With vdW-DF2, we obtain for kalininite (ZnCr2S4) a lattice constant a of 10.275 Å. Measurements on it find a = 9.997 Å (kalininite, spinel, natural mineral with minor Cu, V and Sb).